The reaction SiMe3(NEt2) → SiMe3* + NEt2* (SiMe3(NEt2) = (diethylamino)trimethylsilane) on clean Mo(110) (A = 1.12 nm², P = 10 Pa) was studied in transition-state theory on optB88-vdW//r2SCAN+rVV10 (remark: r2SCAN+rVV10 missed its lab check on sticking probabilities; crowded by its periodic images; with estimated vibrations), where its log10(net TOF / s⁻¹) at 150 °C, without competing reactions equals 0.3, its log10(net TOF / s⁻¹) at 250 °C, without competing reactions equals -0.5, its log10(net TOF / s⁻¹) at 350 °C, without competing reactions equals -1.0 and its log10(net TOF / s⁻¹) at 450 °C, without competing reactions equals -1.4.
Within transition-state theory on r2SCAN+rVV10, the reaction Ti(NMe2)4 → Ti(NMe2)3* + NMe2* (Ti(NMe2)4 = tetrakis(dimethylamido)titanium) at a full inhibitor layer of acetylacetone (enol) (bound by Hacac → C5H7O2* + ½ H2; 2.5 per nm²) on clean Ru(0001) (A = 1.57 nm², P = 10 Pa) (remark: not checked against measurements; from a constrained structure, not a true saddle; the inhibitors move aside, over an unknown barrier; the product can fall back, so it assumes a further step that takes 1 s; with estimated vibrations) is found to have a log10(net TOF / s⁻¹) at 150 °C, without competing reactions of -26.6, a log10(net TOF / s⁻¹) at 250 °C, without competing reactions of -25.3 and a log10(net TOF / s⁻¹) at 350 °C, without competing reactions of -24.5.
The reaction O-H* + Ru(EtCp)2 → O-Ru(EtCp)* + EtCpH (Ru(EtCp)2 = bis(ethylcyclopentadienyl)ruthenium) at a full inhibitor layer of tris(dimethylamino)(methyl)silane (bound by SiMe(NMe2)3 + H* → SiC5H15N2* + C2H7N; 1.4 per nm²) on a-SiO2 with an OH site density of 4.1 sites/nm² (A = 1.45 nm², P = 10 Pa) was studied in transition-state theory on ωB97M-V//r2SCAN+rVV10 (remark: not checked against measurements; one patch of a glass that a learned potential made; the product can fall back, so it assumes a further step that takes 1 s; the slab has a lower form; with estimated vibrations), where its log10(net TOF / s⁻¹) at 150 °C, without competing reactions equals -24.9, its log10(net TOF / s⁻¹) at 250 °C, without competing reactions equals -20.5 and its log10(net TOF / s⁻¹) at 350 °C, without competing reactions equals -17.7.
The reaction HfCp(NMe2)3 → C11H22HfN3* + H* (by C-H scission; HfCp(NMe2)3 = (cyclopentadienyl)tris(dimethylamido)hafnium) at a full inhibitor layer of acetylacetone (enol) (bound by Hacac → C5H7O2* + ½ H2; 2.7 per nm²), less one molecule per cell, on clean W(110) (A = 1.48 nm², P = 10 Pa) was studied in transition-state theory on optB88-vdW//r2SCAN+rVV10 (remark: not checked against measurements; assumes that the H is carried off; with estimated vibrations), where its log10(net TOF / s⁻¹) at 150 °C, without competing reactions equals -1.0, its log10(net TOF / s⁻¹) at 250 °C, without competing reactions equals 0.5 and its log10(net TOF / s⁻¹) at 350 °C, without competing reactions equals -0.7.
Within transition-state theory on r2SCAN+rVV10, the reaction Mo(cht)(CO)3 → Mo(cht)(CO)2* + CO (Mo(cht)(CO)3 = tricarbonyl(cycloheptatriene)molybdenum) on a-Al2O3 with an OH site density of 7.2 sites/nm² (A = 1.11 nm², P = 10 Pa) (remark: this method missed its lab check on sticking probabilities; one patch of a glass that a learned potential made; the slab has a lower form) is found to have a log10(net TOF / s⁻¹) at 150 °C, without competing reactions of -5.4, a log10(net TOF / s⁻¹) at 250 °C, without competing reactions of -4.8, a log10(net TOF / s⁻¹) at 350 °C, without competing reactions of -4.3 and a log10(net TOF / s⁻¹) at 450 °C, without competing reactions of -4.0.
The reaction O-[C5H13O2Si]* + Ru(EtCp)2 → O-Ru(EtCp)* + [C5H13O2Si]EtCp* (Ru(EtCp)2 = bis(ethylcyclopentadienyl)ruthenium) at a full inhibitor layer of trimethoxy(propyl)silane (bound by Si(nPr)(OMe)3 + H* → SiC5H13O2* + CH4O; 2.3 per nm²), less one molecule per cell, on hydroxylated monoclinic ZrO2(-111), with 4.5 bridging OH per nm² (1.33 nm² cell, gas at 10 Pa) was studied in transition-state theory on optB88-vdW//r2SCAN+rVV10 (remark: not checked against measurements; the product can fall back, so it assumes a further step that takes 1 s; with estimated vibrations), where its log10(net TOF / s⁻¹) at 150 °C, without competing reactions equals -42.9, its log10(net TOF / s⁻¹) at 250 °C, without competing reactions equals -36.1 and its log10(net TOF / s⁻¹) at 350 °C, without competing reactions equals -32.7.
Within transition-state theory on HSE06-D3(BJ)//r2SCAN+rVV10, the reaction MoF6 → MoF5* + F* (opening one of the surface's Si-N bonds) on amorphous Si3N4 with 4.3 NH2 and 4.3 NH per nm² (1.16 nm² cell, gas at 10 Pa) (remark: r2SCAN+rVV10 missed its lab check on sticking probabilities; its edge-sharing tetrahedra may be unusually reactive; one patch of a glass that a learned potential made; the product can fall back, so it assumes a further step that takes 1 s; the slab has a lower form; with estimated vibrations) is found to have a log10(net TOF / s⁻¹) at 150 °C, without competing reactions of 4.2, a log10(net TOF / s⁻¹) at 250 °C, without competing reactions of 3.5, a log10(net TOF / s⁻¹) at 350 °C, without competing reactions of 1.1 and a log10(net TOF / s⁻¹) at 450 °C, without competing reactions of -0.9.
Within transition-state theory on r2SCAN+rVV10, the reaction O-H* + Ru(tmm)(CO)3 → O-Ru(CO)3(tmm·H)* (Ru(tmm)(CO)3 = tricarbonyl(trimethylenemethane)ruthenium) at a full inhibitor layer of (dimethylamino)trimethylsilane (bound by SiMe3(NMe2) + H* → SiC3H9* + C2H7N; 3.9 per nm²), less one molecule per cell, on amorphous Ta2O5 with 4.7 OH per nm² (1.27 nm² cell, gas at 10 Pa) (remark: not checked against measurements; one patch of a glass that a learned potential made; the product can fall back, so it assumes a further step that takes 1 s; the slab has a lower form; with estimated vibrations) is found to have a log10(net TOF / s⁻¹) at 150 °C, without competing reactions of -21.0, a log10(net TOF / s⁻¹) at 250 °C, without competing reactions of -19.7 and a log10(net TOF / s⁻¹) at 350 °C, without competing reactions of -18.8.